DFT results

Task: estimate the DFT-r2SCAN result for an Ag4Pd2Ba(100) slab (space group I4/mmm) (3.5 Å thick layer).
Answer: work function 4.58 eV

Task: estimate the DFT-r2SCAN result for a CoRuMgGe(110) slab (space group F-43m) (10.4 Å thick layer).
Answer: work function 4.25 eV

Q: What does DFT-PBEsol give for the (10-10) surface of Zr3FeAl3Si2 (space group P-62m) (22.8 Å film)?
A: The work function is 3.66 eV.

Q: What does DFT-HSE06 give for a Nb2Ti4CN5(100) slab (space group C2/m) (4.5 Å thick layer)?
A: The work function is 2.93 eV.